Simulation summary

| formula | system | functional | remark | a-axis soft-mode frequency [cm⁻¹] | polar soft-mode frequency ωSM along b [cm⁻¹] | soft-mode frequency (E ∥ c) [cm⁻¹] | soft-mode dielectric strength normalised to the sum over all polar phonons (E ∥ a) | relative contribution of the soft mode to the lattice dielectric constant along b | soft-mode fraction of the ionic dielectric tensor component ε_ion,cc |
|---|---|---|---|---|---|---|---|---|---|
| PbHfO3 perovskite | stress-free, space group R3c, pseudocubic axes a ≤ b ≤ c | LDA | the same calculation in r2SCAN+rVV10 missed its lab check; the cell is polar, so this may be a frozen ferroelectric's response | 58 | 58 | 58 | 0.22 | 0.22 | 0.30 |
| rutile TiO2 with 1 Ti replaced by Al and 1 interstitial hydrogen in a supercell of 8 formula units | lowest arrangement found, (101) film clamped to the lattice of SnO2, space group P1, the ideal rutile cell's axes | LDA | the same calculation in r2SCAN+rVV10 missed its lab check; for one orientation of the dopants; the cell is polar, so this may be a frozen ferroelectric's response; r2SCAN+rVV10 missed a lab check of how strain shifts anatase's soft mode; undoped rutile TiO2 comes out much too soft | 68 | 97 | 68 | 0.29 | 0.20 | 0.23 |